| Crystal | Space group | Method | Remark | Top optical phonon [cm⁻¹] |
|---|---|---|---|---|
| ordered RbZnP0.5As0.5 | P-6m2 | PBEsol | without LO-TO splitting | 286 |